DFT results

Formula & System & Method & Carbon-13 contact hyperfine coupling [MHz] & Dipolar ¹³C hyperfine coupling constant T (A∥ = a_iso + 2T) [MHz] & Spin density integrated over the atom's Voronoi cell [electrons] \\
\hline
4H-SiC & Cl_C–V_Si center, 4H polytype, charge 0, spin 1/2, on the hexagonal site of C and the quasi-cubic site of Si, about C1 symmetry, nucleus: C with 4 Si at 1.88 to 1.90 Å, 2.91 Å from the atom with the most spin & PBEsol on HSE06 geometries & 10.9 & 6.37 & 0.056 \\